Simulation summary

K2CdGeO4 in Pc | HSE | ΔEf -1.62 eV/atom
Al2Ta3Ti5B8C2 in No. 194 | r²SCAN | ΔEf -0.92 eV/atom
WHfC2 in No. 194 | r²SCAN | ΔEf -0.57 eV/atom
CsTe4 in P21/c | r²SCAN+rVV10 | ΔEf -0.48 eV/atom
In2Mo2TiC2 in No. 194 | r²SCAN | ΔEf -0.36 eV/atom
Sn6InCa7KTe7O42 in No. 143 | r²SCAN+rVV10 | ΔEf -1.97 eV/atom
KBa7MgAl12SbO24 in R3m | r²SCAN | ΔEf -3.07 eV/atom
Zn4Pt4Ba5K2C12 in No. 164 | r²SCAN+rVV10 | ΔEf -0.37 eV/atom
Hg4Sc11B20 in No. 164 | r²SCAN | ΔEf -0.79 eV/atom
Sn3SrSe4 in No. 6 | r²SCAN+rVV10 | ΔEf -0.93 eV/atom
Zr3Al4C6 in R-3m | r²SCAN | ΔEf -0.58 eV/atom
CuKRb4O3 in No. 71 | r²SCAN | ΔEf -1.09 eV/atom
GaTl2Hf4N2 in No. 187 | r²SCAN | ΔEf -0.94 eV/atom
Au2Al3Bi in R-3m | r²SCAN | ΔEf -0.35 eV/atom
InSc3N4 in No. 221 | r²SCAN | ΔEf -1.57 eV/atom
Zr3Sc12LaN16 in No. 139 | r²SCAN | ΔEf -2.07 eV/atom
PbBa3N in No. 221 | r²SCAN | ΔEf -0.67 eV/atom
TiAlO3 in No. 155 | r²SCAN | ΔEf -3.16 eV/atom
ZnCd6Sb2Te4 in No. 15 | r²SCAN+rVV10 | ΔEf -0.32 eV/atom
ZrInNaTeSe6 in No. 5 | r²SCAN+rVV10 | ΔEf -0.84 eV/atom
Nb8Al7MnO31F in No. 6 | r²SCAN0 | ΔEf -3.09 eV/atom
Sc2S3 in No. 70 | r²SCAN | ΔEf -2.20 eV/atom; vs experiment: formation enthalpy = -1171.5 kJ/mol, or -2.4284 eV/atom (298 K)
Cd14GeTe16 in No. 25 | r²SCAN+rVV10 | ΔEf -0.45 eV/atom
Be3Ac4O9 in No. 4 | r²SCAN | ΔEf -3.33 eV/atom